Computed values

At the PBEsol+DMFT level, CaRuPb2O6 (P21/c) shows a maximum dynamically screened moment of a d shell in the paramagnetic state of 1.254 Bohr magnetons and a maximum short-time (τ = 0) d-shell moment of 2.014 Bohr magnetons.
At the DFT (r2SCAN) level, a neutral tungsten vacancy (site 2 of 2) in tantalum tungsten nitride TaW₄N₅ (P6̄m2) (40-atom cell) shows an average displacement of first-nearest-neighbor atoms away from the defect site of 0.020 angstrom and a max. displacement of host atoms of 0.170 angstrom.
According to sX-LDA, an ordered GaP₀.₄Sb₀.₆(100) slab (Imm2) (8.3 Å film) has a valence band maximum below the vacuum level of 5.31 eV.
At the DFT (r2SCAN) level, La₃CSb (P6₃/mmc) shows a computed bandgap energy of 0.00 eV.
According to DFT (LDA), a (001) slab of bismuth indium oxide BiInO₃ (Pnma) (8.4 Å film) has a CBM depth below vacuum of 3.24 eV.
According to PET-OMAD-S (machine-learned potential), a HgCsBrI₂(010) slab (P2₁/m) (16.8 Å film) has a γ_surf of 0.05 J/m^2.
According to hybrid DFT (HSE06), gallium substituting for gold in AuCu₂Zn intermetallic (I4/mmm) (1 in 8) has a density of states within about 0.4 eV of the Fermi energy of 0.243 states/eV per atom.
According to SOGGA, copper substituting for iron in iron aluminum silicide Fe₂AlSi (P4/mmm) (1 in 16) (remark: doubtful: it includes the strain energy of another functional's geometry) has a substitution energy E_sub of 0.81 eV.
At the SCAN+rVV10 level, a neutral arsenic vacancy (site 1 of 4) in gallium aluminum arsenide GaAl₆As₇ (I4̄m2) (28-atom cell, from the pure elements) (remark: doubtful: it includes the strain energy of another functional's geometry) shows a ΔEf of 3.67 eV.
At the DFT (PBEsol) level, Zr6MnInBi (P-6) shows a mass density of 8.100 g/cm³, an average nearest-neighbor distance of 2.824 angstrom, an a of 7.902 angstrom, a lattice constant c of 3.510 angstrom, an average distance between In and its 11 nearest neighbours of 3.119 angstrom and an average distance between Bi and its 11 nearest neighbours of 3.122 angstrom.
At the MACE-MPA-0 (machine-learned potential) level, titanium substituting for vanadium (site 3 of 3) in vanadium tungsten nitride VWN₂ (P3m1) (1 in 12) shows a substitution energy E_sub of -1.33 eV.
According to SevenNet-l3i5 (machine-learned potential), a (101) slab of Ta₅W₄Zn intermetallic (P4/mmm) (6.3 Å film) has a γ_surf of 3.17 J/m^2.
At the SG4 level, a (101) slab of PdTl₂ intermetallic (I4/mcm) (10.9 Å film) shows a work function φ of 3.81 eV.
According to hybrid DFT (HSE06), a neutral Ga vacancy (site 4 of 5) in In3Ga5N8 (Pm) (32-atom cell) (remark: doubtful: the moment doesn't fit the electron count, so bands are partly filled on this k-mesh) has a computed maximum bandgap in the neighbourhood of the Fermi energy of 0.225 eV, a computed energy of the lowest unoccupied state relative to the highest occupied state of 0.000 eV, a cell spin magnetic moment of 2 Bohr magnetons and a maximum local spin moment of 0.581 Bohr magnetons.
According to rev-vdW-DF2, a (100) slab of titanium rhodium silicide TiRhSi (Pnma) (6.2 Å film) has a density of states within about 0.2 eV of the Fermi energy of 0.735 states/eV per atom.
According to hybrid DFT (HSE06), a neutral nickel-on-copper antisite (next to 12 Cu, 1 La and 1 Ni) in LaNiCu₁₁ intermetallic (P1̄) (26-atom cell, from the pure elements) (remark: doubtful: it includes the strain energy of another functional's geometry) has a ΔEf of 0.15 eV.
According to vdW-DF2, BaGa₂Al₄ intermetallic (Cmmm) (remark: doubtful: it includes the strain energy of another functional's geometry) has a formation enthalpy of -0.23 eV/atom.
At the PET-OMat-S (machine-learned potential) level, a (100) slab of rhodium nickel boride Rh₃NiB₂ (C2/m) (5.5 Å film) shows a γ_surf of 1.95 J/m^2.
At the DFT (PBEsol) level, WCo5Al4 (P4/mmm) shows a bulk modulus B0 of 216 GPa.
At the r2SCAN+D3(BJ) level, BaAl2Te4 (P4/nbm) shows a computed bandgap energy of 2.03 eV.
According to DFT (PBEsol), platinum substituting for iridium in Ru₃Ir₂Co intermetallic (P3̄m1) (5.56% Pt) has an a of 2.661 angstrom, a lattice constant c of 12.90 angstrom, a ⟨dNN⟩ (dopant site, 12-fold coordination) of 2.695 angstrom and a relative variation of the volume per atom of 0.121 %.
At the hybrid DFT (HSE06) level, a (112̄0) slab of rubidium scandium sulfide RbScS₂ (R3̄m) (9.5 Å film) shows a γ_surf of 0.52 J/m^2.
According to hybrid DFT (HSE06), Cu8TeSe3S4 (P1) (remark: doubtful: it includes the strain energy of another functional's geometry) has an excess enthalpy over a mechanical mixture of Cmc21 Cu₂TeS and Cmc21 Cu₂SeS of 1.975 meV atom⁻¹.
At the DFT (LDA) level, a neutral rhodium vacancy in a sheet of RhPoBr (36-atom cell, from the pure elements) (remark: doubtful: it includes the strain energy of another functional's geometry) shows a ΔEf of 1.30 eV.
According to r2SCAN+SOC, a (100) slab of hafnium silver germanide HfAgGe₂ (P4/nmm) (7.7 Å film) has a density of states within about 0.2 eV of the Fermi energy of 0.508 states/eV per atom.
At the DFT (r2SCAN) level, a monoclinic wolframite-type WCuO₄(010) slab (5.5 Å film) (remark: not the ground state) shows a maximum local spin moment of 0.685 Bohr magnetons.
According to r2SCAN+D3(BJ), bromine substituting for selenium in VW₃S₇Se (P3m1) (1 in 4) has a density of states within about 0.4 eV of the Fermi energy of 0.168 states/eV per atom, a spin polarization near EF of -38.57 %, a cell spin magnetic moment of 3.234 Bohr magnetons and a maximum local spin moment of 0.791 Bohr magnetons.
At the DFT (PBEsol) level, a (110) slab of hafnium ruthenium antimonide HfRuSb (F4̄3m) (17.7 Å film) shows a density of states within about 0.2 eV of the Fermi energy of 1.069 states/eV per atom.
At the PET-OMat-S (machine-learned potential) level, a (100) slab of lithium gold sulfide LiAuS₂ (C2/m) (13.4 Å film) shows a γ_surf of 0.14 J/m^2.
At the v2-sregTM level, Co₄PdNi₂ intermetallic (Cm) shows a net magnetic moment μ of 1.24 μ_B/atom.
At the MACE-MPA-0 (machine-learned potential) level, tin substituting for aluminum in SrGa₃Al₄ intermetallic (P4/mmm) (1 in 16) shows a substitution energy E_sub of 0.46 eV.
At the DFT (PBEsol) level, an ordered CsCl₀.₇₅Br₀.₂₅(100) slab (I4/mmm) (3.5 Å film) shows a valence band maximum below the vacuum level of 5.47 eV.